Calculated properties

Task: estimate the r2SCAN+rVV10 result for Hf2TeO6 [C2/c].
Answer: energy of formation -2.86 eV/atom

Task: estimate the r2SCAN+U+V (U and V by linear response) result for AlCrVS4 [Pmc21] (element: Cr).
Answer: largest moment of an atom by r2SCAN+U+V 3.06 μB

Q: What does HSE06 give for NiCoPt2O6 [R3]?
A: The volume is 10.6 Å³/atom.

Q: What does GGA-PBE give for copper manganese antimonide [P4/nmm]?
A: The density is 8.20 g/cm³, the energy above competing phases is 30 meV/atom, the cohesive energy is 3.35 eV/atom and the states at Fermi level is 0.48 per eV per atom.